Task: estimate the PBEsol result for Sn5Ge3 (P1, No. 1).
Answer: crystallographic density D_x 6.342 g cm⁻³, average distance from each atom to its closest neighbor 2.638 angstrom, a 6.292 angstrom, b-axis length 6.579 angstrom, c-axis length 6.582 angstrom and average of the 4 shortest interatomic distances from the Sn site 2.799 angstrom

Q: What does r2SCAN give for LaNi (R-3m, No. 166)?
A: The crystallographic density D_x is 6.255 g cm⁻³, the average distance from each atom to its closest neighbor is 2.670 angstrom, the a is 4.074 angstrom, the c-axis length is 21.90 angstrom and the average of the 3 shortest interatomic distances from the Ni site is 2.352 angstrom.

Task: estimate the r2SCAN result for InAl5N6 (P31m, No. 157).
Answer: crystallographic density D_x 4.145 g cm⁻³, average distance from each atom to its closest neighbor 1.905 angstrom, a 5.500 angstrom, c-axis length 5.103 angstrom and mean separation ⟨d⟩ between aluminum and its 4 closest neighbors 1.899 angstrom

Q: What does r2SCAN give for ReAlSn (P4/nmm)?
A: The crystallographic density D_x is 11.03 g cm⁻³, the average distance from each atom to its closest neighbor is 2.701 angstrom, the a is 3.382 angstrom, the c-axis length is 8.737 angstrom and the average of the 10 shortest interatomic distances from the Sn site is 2.937 angstrom.

Q: What does r2SCAN give for Ba2TaNbO6 (Fm-3m, No. 225)?
A: The crystallographic density D_x is 7.767 g cm⁻³, the average distance from each atom to its closest neighbor is 2.209 angstrom, the a is 8.199 angstrom, the mean separation ⟨d⟩ between niobium and its 6 closest neighbors is 2.067 angstrom and the mean separation ⟨d⟩ between tantalum and its 6 closest neighbors is 2.033 angstrom.

In the lab, TiB (orthorhombic, Pnma) shows a density of 4.56 g/cm³ (theoretical (X-ray) density).
Q: What does r2SCAN give for TiB (I4_1/amd, No. 141)?
A: The crystallographic density D_x is 4.614 g cm⁻³, the average distance from each atom to its closest neighbor is 2.100 angstrom, the a is 3.148 angstrom, the c-axis length is 17.04 angstrom and the average of the 7 shortest interatomic distances from the Ti site is 2.370 angstrom.

Q: What does r2SCAN give for TaVWSi6 (Fmm2, No. 42)?
A: The crystallographic density D_x is 7.962 g cm⁻³, the average distance from each atom to its closest neighbor is 2.587 angstrom, the a is 4.542 angstrom, the b-axis length is 7.899 angstrom, the c-axis length is 13.58 angstrom and the average of the 10 shortest interatomic distances from the V site is 2.611 angstrom.

Task: estimate the r2SCAN result for WMo (Cmmm, No. 65).
Answer: crystallographic density D_x 14.66 g cm⁻³, average distance from each atom to its closest neighbor 2.738 angstrom, a 3.164 angstrom, b-axis length 4.482 angstrom, c-axis length 4.470 angstrom and average of the 8 shortest interatomic distances from the W site 2.741 angstrom